Simulation summary

Be2O4Pd in Cmmm, No. 65 by DFT (LDA) -> electron effective mass 0.63 electron masses
GaIrLiNi in Imm2, No. 44 by hybrid DFT (HSE06) -> calculated band gap 0.00 eV
ordered In2Si1.5Ge0.5O7 in R-3m, No. 166 by r2SCAN+D3(BJ)-ATM -> electron effective mass 0.29 electron masses
Ga2NSc6 in Fm-3m, No. 225 by DFT (r2SCAN) -> density of states within about 0.2 eV of the Fermi level 0.916 states/eV per atom, shear modulus (Hill average) 54.63 GPa, Young's modulus (Hill average) 134.8 GPa, elastic constant C11 137.8 GPa, elastic constant C12 57.74 GPa, elastic constant C44 67.27 GPa
MgCu2HfTe4 in I-42m, -3% biaxial strain in the (001) plane, other dimensions held by DFT-PBEsol -> energy relative to the unstrained cell 19.01 meV/atom, mean in-plane stress, positive in tension -3.735 GPa
Be2HgZnTe4 in P3m1 by DFT (r2SCAN) -> hole mass (harmonic mean over directions) 0.303 m_e
TaNb2Au6 in R-3m, at 6 GPa by r2SCAN+SOC -> volume 16.6 Å³ per atom
Eu2PdPtGe6 in Amm2 by AM05+U+SOC -> magnetic moment 1.39 μB per atom
Hf2SSeTe4Zr in Cm, No. 8 by HSE06+D3(BJ) -> volume 26.4 Å³ per atom
Cl2Cs3F in P-3m1, No. 164 by DFT (r2SCAN) -> volume 36.8 Å³ per atom
GePbPt2Ti2 in R3m, No. 160 by B3LYP -> calculated band gap 1.60 eV
Pd2InTi in P4/mmm by TPSS -> density of states within about 0.2 eV of the Fermi level 0.606 states/eV per atom, mean Fermi velocity 3.333 10⁵ m/s
CrB-type SiY, -4.5% axial strain in the [010] direction by DFT-PBEsol -> lowest optical phonon at the zone centre (negative if imaginary) 157.1 cm⁻¹
Pd3Sr2 in Immm, No. 71 by DFT-PBEsol -> volume 22.6 Å³ per atom
BPTa2 in P6_3/mmc, No. 194 by revTPSS -> volume 13.8 Å³ per atom
HgKNaTe in F-43m, No. 216 by PET-OMat-S (machine-learned potential) -> volume 32.8 Å³ per atom
AsBiCa2K2 in P4mm, No. 99, -0.75% biaxial strain parallel to (001) by optB88-vdW -> calculated band gap 1.03 eV
B5N3Sb2 in Imm2, No. 44 by PET-MAD-S 1.6 (machine-learned potential) -> bulk modulus 90 GPa
BiCaI6K in P312, No. 149, -0.8% biaxial strain parallel to (0001) by DFT (r2SCAN) -> energy relative to the unstrained cell 0.444 meV/atom, mean in-plane stress, positive in tension -0.190 GPa
S2Se3Sr6Te in C2/m, No. 12 by PET-OMAD-S (machine-learned potential) -> shear modulus (Hill average) 27.40 GPa, Young's modulus (Hill average) 67.29 GPa, Poisson's ratio (Hill average) 0.228, longitudinal speed of sound in a polycrystal 4.183 km/s, transverse speed of sound in a polycrystal 2.483 km/s, elastic Debye temperature 264.3 K
AgSbZn in P4/nmm, No. 129 by DFT (r2SCAN) -> volume 20.5 Å³ per atom
SrLaIr4 in F-43m by PET-OMat-S (machine-learned potential) -> bulk modulus 152 GPa
ScAl2N3 in Imm2 by TASK -> hole mass (harmonic mean over directions) 2.120 m_e
ordered NaCaAs0.5P0.5 in P-4m2, No. 115 by evGW0@r2SCAN -> calculated band gap 2.82 eV
NNb2Ti in P4/nmm, No. 129 by DFT (LDA) -> volume 13.4 Å³ per atom
MgScZr in I4mm, No. 107 by LAK -> formation energy -0.06 eV per atom
AuFe4Ti in F-43m, No. 216 by DFT (r2SCAN) (remark: doubtful) -> volume 13.4 Å³ per atom
K3PS3 in R3m by DFT-PBEsol -> lowest optical phonon at the zone centre (negative if imaginary) 69.54 cm⁻¹
AuCa2Zn3 in R-3m, No. 166 by MACE-MPA-0 (machine-learned potential) (remark: without LO-TO splitting) -> highest zone-center phonon 172 cm⁻¹
ordered LaCoSn0.5Si0.5 in P4mm, No. 99 by PBEsol+SOC -> magnetic moment 0.24 μB per atom
F2Hg in Pnma, No. 62, +1% axial strain in the [100] direction by hybrid DFT (HSE06) (remark: without LO-TO splitting) -> highest zone-center phonon 373 cm⁻¹
BiIO2Zn in I4mm, No. 107 by DFT (r2SCAN) -> lowest optical phonon at the zone centre (negative if imaginary) 43.31 cm⁻¹